Computed values

When Nb2TiC3 (space group C2/m) is calculated with DFT (r2SCAN), the lattice constant a is 5.430 Å, the b-axis lattice constant is 9.404 Å and the lattice constant c is 5.437 Å. We ran hybrid DFT (HSE06) on the F_O defect (site 2 of 4) in Ta2ZrMgO8 (space group P2) (site fraction 1/16) and found that its lattice constant a is 4.788 Å, its b-axis lattice constant is 5.701 Å, its lattice constant c is 5.142 Å, its mean dopant–neighbour distance over the 3 closest atoms is 2.198 Å and its lattice volume change on a per-atom basis is 0.804 %. We ran DFT-PBEsol on Ga5Mg (space group R32) and found that its lattice constant a is 5.129 Å and its lattice constant c is 14.24 Å. When CuAg2 (space group P3m1) is calculated with DFT (r2SCAN), the lattice constant a is 2.826 Å and the lattice constant c is 20.14 Å. We ran r²SCAN+D3(BJ) on TaSnTiSe6 (space group P3m1) and found that its lattice constant a is 3.625 Å and its lattice constant c is 18.50 Å. We ran r²SCAN+D3(BJ) on a substitutional vanadium impurity at the tin site in 1T-stannic selenide (11.1% V substitution) and found that its lattice constant a is 3.814 Å, its lattice constant c is 6.080 Å, its mean dopant–neighbour distance over the 6 closest atoms is 2.568 Å and its lattice volume change on a per-atom basis is -2.836 %. We ran DFT (r2SCAN) on Al4Ga3InAs8 (space group C2) and found that its lattice constant a is 11.45 Å, its b-axis lattice constant is 11.46 Å and its lattice constant c is 8.095 Å. We ran rVV10 on VMo2TaS8 (space group P-6m2) and found that its lattice constant a is 3.255 Å and its lattice constant c is 24.54 Å. We ran r²SCAN+D3(BJ) on the Sb_S defect (site 6 of 6) in TiZrHfS6 (space group P3m1) (site fraction 1/24) and found that its lattice constant a is 3.591 Å, its lattice constant c is 17.48 Å, its mean dopant–neighbour distance over the 3 closest atoms is 2.827 Å and its lattice volume change on a per-atom basis is 1.077 %. We ran DFT (r2SCAN) on Zn2ScSbO6 (space group R3) and found that its lattice constant a is 5.230 Å and its lattice constant c is 14.04 Å. We ran DFT (r2SCAN) on the Lu_V defect in A15 V3Ge (site fraction 1/24) and found that its lattice constant a is 4.779 Å, its mean dopant–neighbour distance over the 14 closest atoms is 2.877 Å and its lattice volume change on a per-atom basis is 2.751 %. We ran r²SCAN+D3(BJ) on PtSSe (space group R-3m) and found that its lattice constant a is 3.623 Å and its lattice constant c is 32.06 Å. We ran DFT (r2SCAN) on the Si_Ge defect (site 1 of 3) in Rh5Ge7 (space group I4mm) (site fraction 1/21) and found that its lattice constant a is 8.011 Å, its lattice constant c is 6.033 Å, its mean dopant–neighbour distance over the 5 closest atoms is 2.464 Å and its lattice volume change on a per-atom basis is -0.405 %. When Si substituting for Bi in Na2Li2CaBi2 (space group R-3m) (1 in 8) is calculated with DFT (r2SCAN), the lattice constant a is 4.922 Å, the lattice constant c is 25.96 Å, the mean dopant–neighbour distance over the 3 closest atoms is 2.723 Å and the lattice volume change on a per-atom basis is -2.300 %. We ran DFT (r2SCAN) on GaCu3Y2Ge4 (space group C222) and found that its lattice constant a is 5.779 Å, its b-axis lattice constant is 5.798 Å and its lattice constant c is 10.33 Å. When ZnCdMg6S8 (space group P4/mmm) is calculated with DFT (r2SCAN), the lattice constant a is 5.236 Å and the lattice constant c is 10.42 Å. We ran DFT (r2SCAN) on the Se_P defect (site 2 of 2) in Fe2LiNaP2 (space group P4mm) (site fraction 1/8) and found that its lattice constant a is 3.731 Å, its lattice constant c is 6.432 Å, its mean dopant–neighbour distance over the 4 closest atoms is 2.312 Å and its lattice volume change on a per-atom basis is 0.636 %. We ran DFT-PBEsol on the O_F defect in lithium hexafluorotitanate (space group P-31m) (16.7% O substitution) and found that its lattice constant a is 4.926 Å, its lattice constant c is 4.427 Å, its mean dopant–neighbour distance over the 3 closest atoms is 2.015 Å and its lattice volume change on a per-atom basis is 1.581 %. We ran DFT-PBEsol on rubidium substituting for potassium (site 2 of 2) in K2NaNbO4 (space group I-4, tetragonal) (1 out of 10) and found that its lattice constant a is 6.088 Å, its lattice constant c is 7.800 Å, its mean dopant–neighbour distance over the 4 closest atoms is 3.128 Å and its lattice volume change on a per-atom basis is -4.585 %. We ran DFT (r2SCAN) on TiAgCuAl (space group F-43m) and found that its lattice constant a is 6.213 Å, its crystal density is 6.819 g/cm3, its average nearest-neighbour interatomic distance is 2.691 Å and its avg. distance from Al to its 8 NNs is 2.691 Å. We ran DFT (r2SCAN) on Ga substituting for Sn (site 2 of 3) in MgSn5Te6 (space group C2/m) (1 in 15) and found that its lattice constant a is 7.711 Å, its b-axis lattice constant is 13.32 Å, its lattice constant c is 7.717 Å, its mean dopant–neighbour distance over the 6 closest atoms is 3.110 Å and its lattice volume change on a per-atom basis is -1.261 %. When the C_O defect in cubic antiperovskite SnCa3O (site fraction 1/8) is calculated with DFT (r2SCAN), the lattice constant a is 4.842 Å, the mean dopant–neighbour distance over the 6 closest atoms is 2.418 Å and the lattice volume change on a per-atom basis is 1.441 %. We ran DFT (r2SCAN) on IrLaMgSi2 (space group I-4m2) and found that its lattice constant a is 4.156 Å, its lattice constant c is 10.80 Å, its crystal density is 7.332 g/cm3, its average nearest-neighbour interatomic distance is 2.639 Å and its smallest interatomic separation is 2.461 Å. We ran DFT (r2SCAN) on Cu2HgSnSeTe3 (space group Cm) and found that its lattice constant a is 8.712 Å, its b-axis lattice constant is 8.720 Å and its lattice constant c is 7.448 Å. We ran DFT (r2SCAN) on Zn6Y2Ge3 (space group P31m) and found that its lattice constant a is 7.526 Å and its lattice constant c is 3.990 Å. When MoWTi2Te8 (space group Pmm2) is calculated with r²SCAN+rVV10, the lattice constant a is 3.614 Å, the b-axis lattice constant is 13.81 Å and the lattice constant c is 6.360 Å. When a (110) film of ZrTaRu (about 11 Å thick) is calculated with DFT-PBEsol, the lattice constant a is 4.504 Å, the b-axis lattice constant is 10.22 Å, the average nearest-neighbour interatomic distance is 2.646 Å and the vertical distance between the top and bottom atoms is 9.307 Å. When Sr2GeAsSb (space group P-1) is calculated with DFT (r2SCAN), the lattice constant a is 4.448 Å, the b-axis lattice constant is 7.426 Å, the lattice constant c is 10.17 Å, the crystal density is 4.602 g/cm3, the average nearest-neighbour interatomic distance is 2.729 Å and the smallest interatomic separation is 2.416 Å. We ran DFT-PBEsol on the Eu_K defect in TlKCl2 (space group R3m) (site fraction 1/7) and found that its lattice constant a is 4.355 Å, its lattice constant c is 22.96 Å, its mean dopant–neighbour distance over the 6 closest atoms is 2.830 Å and its lattice volume change on a per-atom basis is 0.963 %. We ran DFT (r2SCAN) on the Ni_Cu defect (site 3 of 3) in AlCu4Sr2Ge3 (space group C222) (site fraction 1/12) and found that its lattice constant a is 5.966 Å, its b-axis lattice constant is 5.963 Å, its lattice constant c is 10.26 Å, its mean dopant–neighbour distance over the 5 closest atoms is 2.424 Å and its lattice volume change on a per-atom basis is -0.552 %. When InIr (space group C2/m) is calculated with DFT (r2SCAN), the lattice constant a is 13.11 Å, the b-axis lattice constant is 4.452 Å, the lattice constant c is 7.459 Å, the crystal density is 14.00 g/cm3, the average nearest-neighbour interatomic distance is 2.707 Å and the ∠(a, c) of the conventional cell is 123.2 °. We ran hybrid DFT (HSE06) on SnCa2S4 (space group Ama2) and found that its lattice constant a is 9.726 Å, its b-axis lattice constant is 10.18 Å and its lattice constant c is 7.008 Å.